DFT results

C5H5CuIN3O (space group C2/c) / r2SCAN+rVV10 / average Bader volume of Cu: 14.0 Å3 / average Bader volume of C: 8.7 Å3 / average Bader volume of O: 18.7 Å3 / average Bader volume of N: 15.9 Å3 / average Bader volume of H: 4.8 Å3 / average Bader volume of I: 41.7 Å3
SrTiPt2Al (space group I-4m2) / r²SCAN / average Bader volume of Sr: 17.8 Å3 / average Bader volume of Ti: 11.3 Å3 / average Bader volume of Pt: 32.0 Å3 / average Bader volume of Al: 8.1 Å3
Sc5Hf5Ge6 (space group Amm2) / r²SCAN / average Bader volume of Sc: 11.4 Å3 / average Bader volume of Hf: 18.6 Å3 / average Bader volume of Ge: 26.2 Å3
BaHfPt (space group P4/nmm) / r²SCAN / average Bader volume of Ba: 30.9 Å3 / average Bader volume of Hf: 16.9 Å3 / average Bader volume of Pt: 37.4 Å3
Ag2UBr6 (space group R-3) / r2SCAN+U / average Bader volume of Ag: 20.5 Å3 / average Bader volume of U: 20.1 Å3 / average Bader volume of Br: 36.7 Å3
SrNi2BiSb (space group P21/m) / r²SCAN / average Bader volume of Sr: 18.9 Å3 / average Bader volume of Ni: 16.9 Å3 / average Bader volume of Bi: 27.6 Å3 / average Bader volume of Sb: 28.0 Å3
Y2Sc (space group Cm) / r²SCAN / average Bader volume of Y: 30.4 Å3 / average Bader volume of Sc: 29.1 Å3
Tl2CuBrCl3 (space group Cmmm) / r2SCAN+U+rVV10 / average Bader volume of Tl: 29.8 Å3 / average Bader volume of Cu: 10.4 Å3 / average Bader volume of Br: 28.6 Å3 / average Bader volume of Cl: 26.7 Å3